{"compound": "2H-AlN", "system": "O_N–C_N pair, charge -1, spin 1/2, about Cs symmetry, nucleus: Al with 4 N at 1.87 to 1.90 Å, 3.13 Å from the atom with the most spin, mean of 2 alike", "method": "HSE06", "remark": "this charge is never the stable one; the isotropic part lacks core polarization", "smallest-magnitude principal value of the ²⁷Al hyperfine tensor [MHz]": 27.4, "intermediate-magnitude principal value of the ²⁷Al hyperfine tensor [MHz]": 27.8, "principal ²⁷Al hyperfine coupling of largest magnitude [MHz]": 31.3}
{"compound": "4H-SiC", "space_group": "P63mc", "system": "Ti on Si's site next to interstitial N, 4H polytype, charge +2, spin 1/2, on the quasi-cubic site of Si, about Cs symmetry, nucleus: C with 4 Si at 1.83 to 1.89 Å, 2.69 Å from the atom with the most spin, mean of 2 alike", "method": "DD-PBE0 on HSE06 geometries", "isotropic HFCC for ¹³C [MHz]": 10.5, "¹³C anisotropic hyperfine parameter b (A∥ = a + 2b) [MHz]": 2.33, "spin density integrated over the atom's Voronoi cell [electrons]": 0.019}
{"compound": "corundum (Al2O3)", "system": "Y_Al–F_O pair, charge 0, spin 1/2, about C1 symmetry, nucleus: Y with 6 O at 2.08 to 2.97 Å and 1 F at 2.12 Å, part of the defect and with the most spin", "method": "PBEsol on HSE06 geometries", "remark": "this charge is never the stable one", "spin density integrated over the atom's Voronoi cell [electrons]": 0.291}
{"compound": "lone Cu adatom on 1.5% biaxially compressed Au(111)", "method": "transition-state theory on PBEsol with r2SCAN+rVV10's prefactor", "remark": "not checked against measurements; only a scale, as the barrier is under 3 kT", "rate constant k_hop(250 °C) per path, easiest direction [s⁻¹]": 1.6e+11, "rate constant k_hop(400 °C) per path, easiest direction [s⁻¹]": 2.9e+11}